Calculated properties

Fe2Si (Fmmm); DFT (PBEsol); magnetization M: 0.75 μB per atom
VTaO4 (Cmmm); DFT (r2SCAN); magnetization M: 0.33 μB per atom